First-principles data

Compound; Space group; Case; Method; Remark; Result; experiment
rocksalt lead monoselenide; -; -1.2% equibiaxial strain in (110); HSE06; -; "theoretical smallest direct gap 0.716 eV; strain energy Es 2.644 meV per atom; avg. in-plane stress (+ = tension) -1.221 GPa"; unstrained PbSe (rocksalt, Fm-3m): smallest direct gap = 0.29 eV (300 K)
Zr4Rh4BiSb3; P-43m, #215; -; optB88-vdW; -; V/N 21.4 Å3/atom; -
Sr2CuO2Br; R-3m, #166; -; PBEsol; without LO-TO splitting; highest optical phonon frequency at Γ 649 cm⁻¹; -
Au2HgSiSe2Te2; Fmm2, #42; -; r2SCAN; -; formation energy -0.11 eV atom⁻¹; -
Al3AsSb2; I-4m2, #119; -; LDA; -; harmonic average of the effective mass of holes over crystal directions 0.171 m0; -
CdHg2ZnSTe3; Amm2; -; PET-OMat-S (machine-learned potential); -; "aggregate shear-wave velocity VS 1.464 km/s; Debye temperature ΘD from the average sound velocity 153.6 K"; -
Ti2W3; R-3m, #166; +1% equibiaxial strain in (0001); r2SCAN+rVV10; -; DOS within ~0.2 eV of EF 1.102 states/eV per atom; -
AuNCO; Cmcm, #63; -; HSEsol; -; theoretical smallest direct gap 2.181 eV; -
BaAg2TiF8; P2/m, #10; -1.5% equibiaxial strain in (100); PBEsol; without LO-TO splitting; highest optical phonon frequency at Γ 577 cm⁻¹; -
BSi2As; I-42d, #122; -1.5% equibiaxial strain in (001); PBEsol; -; "strain energy Es 5.058 meV per atom; avg. in-plane stress (+ = tension) -3.393 GPa"; -
Pt4AgTi5; Pmmm, #47; -; MS-PBEl; doubtful: it includes the strain energy of another functional's geometry; formation energy -0.79 eV atom⁻¹; -
Co2Zn2Ge; P-3m1, #164; -1.6% [11-20] uniaxial strain; MACE-MPA-0 (machine-learned potential); -; lowest zone-centre optic mode frequency (negative when imaginary) 115.4 cm⁻¹; -
Co2RhNi3Mg6; Immm, #71; (001) plane strained biaxially by +2%, remaining dimensions unchanged; HSE06; -; "DOS within ~0.4 eV of EF 0.374 states/eV per atom; strain energy Es 7.857 meV per atom; avg. in-plane stress (+ = tension) 4.474 GPa"; -
La2Zn2AsSbO2; P4mm, #99; +0.8% equibiaxial strain in (001); r2SCAN; -; "strain energy Es 1.209 meV per atom; avg. in-plane stress (+ = tension) 1.189 GPa"; -
Nb2AgC; R-3m; -; HSE06; -; lowest zone-centre optic mode frequency (negative when imaginary) 69.19 cm⁻¹; -
Rb2SeBr4; I4/mmm, #139; -; r2SCAN; -; lowest zone-centre optic mode frequency (negative when imaginary) 27.24 cm⁻¹; -